Calculated properties

Q: What does r2SCAN+rVV10 give for a 6-atom Re cluster on bare α-Al2O3(0001) (lowest flat-lying form) (remark: the flat form isn't level)?
A: The shortest Re-Re distance within the cluster is 2.22 Å, the shortest distance to a surface O atom is 2.09 Å, the net Bader charge on the cluster is -0.25 e, the net Hirshfeld spin moment on the cluster is 0.1 μB and the adhesion energy against the free cluster frozen in this shape (positive if bound) is 9.80 eV.

Task: estimate the r2SCAN+rVV10 result for a 6-atom rhenium nucleus on the graphene surface (lowest-energy 3D or upright configuration).
Answer: shortest Re-Re distance within the cluster 2.38 Å, shortest distance to a surface C atom 2.30 Å, net Bader charge on the cluster 1.08 e, net Hirshfeld spin moment on the cluster 1.0 μB and adhesion energy against the free cluster frozen in this shape (positive if bound) 2.73 eV